Calculated properties

PBEsol predicts that Cs₂BaCd₂Se₄ (010) (#12) (8.9 Å slab) has an IP of 3.90 eV.
r2SCAN predicts that Pd substituting for Ir in Sc4Ir2In (R-3m) (1 in 8) has a ΔE_sub of 0.51 eV.
r2SCAN+SOC predicts that Sn_Nb (site 2 of 2) in Ta₂Nb₃VN₆ (#187) (sublattice concentration 1/12) has a ΔE_sub of 5.75 eV.
MS1 gives PdNiAuIn (Pmmm) a DOS near E_F (about ±0.4 eV) of 0.489 states/eV per atom.
HLE17 gives Ba₄ScPb₃O₁₂ (#229) a DOS near E_F (about ±0.4 eV) of 0.718 states/eV per atom.
r2SCAN+D3(BJ) gives a neutral Ti interstitial in TiTe (P4/nmm) (32-atom cell) a DOS near E_F (about ±0.4 eV) of 0.760 states/eV per atom.
r2SCAN predicts that Ta15W (Pm-3m) has a DOS near E_F (about ±0.4 eV) of 1.203 states/eV per atom.
HISS predicts that Ni (nickel) (#166) has a calculated band gap of 0.00 eV. In experiments on Ni (Fm-3m), the band gap is 0 eV (a metal, no gap).
sX-LDA gives Pd₂Ge (#139) a calculated band gap of 0.00 eV.
PBEsol gives TiPd₄ (#87) a DOS near E_F (about ±0.2 eV) of 1.000 states/eV per atom.
HSE06 predicts that Ta2Ti2Cu3 (P3m1) has a bulk elastic modulus of 159 GPa.
PBEsol predicts that the (110) face of SmNbO₄ (samarium niobate) (#15) (9.7 Å slab) has a vacuum work function of 4.35 eV.
EAM (force field) gives the (110) surface of PtPd5Ag4 (P4/mmm) (3.9 Å film) a surface energy γ of 1.46 J/m².
PET-OMat-S (machine-learned potential) predicts that Ag₂FeSnSe₂S₂ (#7) (remark: not the ground state) has a bulk elastic modulus of 49 GPa.
PBEsol gives Ba₂SrS₃ (101̄0) (#164) (11.4 Å slab) an IP of 3.73 eV.
r2SCAN gives Nbᵢ⁰ in TaNbO₅ (#10) (28-atom cell, μ_i = μ_i(pure element)) an E_f of 0.99 eV.
HSE03+SOC predicts that ordered WGe₀.₅Si₁.₅ (100) (#11) (9.1 Å slab) has a DOS near E_F (about ±0.2 eV) of 0.352 states/eV per atom.
PBEsol predicts that Fe5Rh (C2/m) has a longitudinal wave velocity of the polycrystalline aggregate of 5.867 km/s, a speed of sound (shear waves, polycrystal) of 3.148 km/s and an elastic Debye temperature θ_D of 461.1 K.
B3PW91 gives La_Y in YGe₂TaO₈ (#119) (sublattice concentration 1/4) a calculated max. energy gap near E_F of 5.341 eV and a calculated HOMO-LUMO gap of 5.341 eV.
HSE06 predicts that the (100) surface of Zr4Ag3 (I4/mmm) (5.0 Å film) (remark: doubtful: it includes the strain energy of another functional's geometry) has a surface energy γ of 1.74 J/m².
PBEsol predicts that Pd₈Zn₂As (001) (#71) (13.2 Å slab) has a surface energy γ of 1.53 J/m².
HISS gives Zr₂TiMo₃N₆ (#149) a DOS near E_F (about ±0.4 eV) of 0.245 states/eV per atom.
HSE03+SOC gives the (10-11) surface of YScO3 (R-3) (13.6 Å film) an electron affinity χ of 1.31 eV.
PBEsol+DMFT predicts that W2CrSe4Te2 (P3m1) (remark: not the ground state) has a maximum PM-phase persistent d-shell moment of 0.294 μ_B and an instantaneous d-shell moment (maximum over sites) of 2.180 μ_B.